| formula | symmetry | case | functional | remark | equilibrium activation energy for diffusion by the N vacancy mechanism, relative to its most stable site (Ta-rich limit) [eV] | equilibrium E_a for N-vacancy-assisted diffusion from the ground-state site, N-rich [eV] |
|---|---|---|---|---|---|---|
| TaN | P-6m2 | dissolved Ir, rich limits set by the pure elements or spontaneous vacancies, ignoring other compounds | RPBE on r²SCAN geometries | the same calculation in r2SCAN missed its lab check | 7.35 | 13.02 |